Compound; Case; Method; Net spin moment (charge +1) [μB]; Net spin moment (charge -1) [μB]
β-Ga2O3; vacancy–zinc complex (Va_O–Zn_Ga); HSE06; 0; 0